compound, space group, case, expt., method, remark, result
RhNbGe, "F-43m, #216", "v_Nb, optimal growth conditions for forming the defect", -, r²SCAN with HSE06 band edges, -, formation energy with Fermi level in mid gap 2.64 eV
HgCuSeBr, "Pmma, #51", "Mg_Cu, equilibrated with the crystal's decomposition phases", -, r²SCAN+rVV10 with HSE06 band edges, -, formation energy with Fermi level at valence band top (charge +1) 0.57 eV; formation energy with Fermi level at valence band top (charge 0) 2.26 eV; formation energy with Fermi level at valence band top (charge -1) 3.57 eV
diamond cubic Si, Fd-3m, Al on Si's site next to Au on Si's site, -, HSE06, -, binding energy (positive if they attract) (Al_Si(-1) + Au_Si(+1) + h⁺ → Al_Si–Au_Si(+1)) 1.32 eV; binding energy (positive if they attract) (Al_Si(-1) + Au_Si(+1) → Al_Si–Au_Si(0)) 1.17 eV; binding energy (positive if they attract) (Al_Si(-1) + Au_Si(0) → Al_Si–Au_Si(-1)) 0.76 eV; binding energy (positive if they attract) (Al_Si(-1) + Au_Si(-1) → Al_Si–Au_Si(-2)) 0.46 eV
Y4Ti3GeO14, R-3m, Ge vacancy, -, HSE06, -, transition level above valence band (+1/0) 1.61 eV; transition level below conduction band (+1/0) 2.88 eV; transition level above valence band (0/-4) 1.82 eV; transition level below conduction band (0/-4) 2.67 eV
Ba2AlSn2, C2/m, "neutral Sn vacancy, site 4i at 0.35 0 0.36, Sn-rich", -, r²SCAN, -, defect formation energy 1.4 eV
cubic SrGeO3, -, -, "SrGeO3 (triclinic, P-1): density = 4.47 g/cm³ (direct density measurement)", r²SCAN, -, energy above hull 84 meV/atom; cohesive energy 5.28 eV/atom; density 6.29 g/cm³
β-Si3N4, -, O_i–O_i complex, -, HSE06, O_i–O_i can rearrange into a lower defect, binding energy (positive if they attract) (Fermi level at the valence band's top) 1.11 eV; binding energy (positive if they attract) (between neutral defects) 1.26 eV
α-quartz SiO2, P3221, C on Si's site next to interstitial H, -, HSE06, -, metastable transition level above valence band (+1/0) 5.07 eV; metastable transition level below conduction band (+1/0) 2.71 eV; metastable transition level above valence band (0/-1) 4.83 eV; metastable transition level below conduction band (0/-1) 2.95 eV
Li3Zn2SbO6, C2/m, Co on Zn's site, -, r²SCAN with HSE06 band edges, -, zero phonon line (electron capture at charge +2) 3.71 eV; relaxation energy (electron capture at charge +2) 0.83 eV; mean phonon energy (electron capture at charge +2) 70 meV; lower bound on the Huang Rhys factor (electron capture at charge +2) 11.9; classical barrier to nonradiative capture (electron capture at charge +2) 2.47 eV; emission peak if radiative (electron capture at charge +2) 2.87 eV
KH3S2O8 (011) surface, "P21/c, #14", "terminated by 2 O over H, from the bulk band edges", -, HSE06, -, ionization potential 8.8 eV
Bi2S3, "C2/m, #12", -, "Bi2S3 (Pnma): smallest direct gap = 1.7 eV (electrodeposited film), band gap = 1.3 eV (direct)", r²SCAN+rVV10, -, calculated least direct gap 1.00 eV; calculated band gap with spin-orbit coupling 0.39 eV
SnIn3Ba2 (001) surface, "Cm, #8", terminated by Ba over Sn, -, r²SCAN, -, work function 2.3 eV